Computed values

## Hf2B2N (P-6m2)
DFT (r2SCAN) results
calculated band gap Eg: 0.00 eV

## NdZnPO (R-3m)
hybrid DFT (HSE06) results
density ρ: 5.97 g/cm3
energy relative to the most stable decomposition products: -82 meV atom⁻¹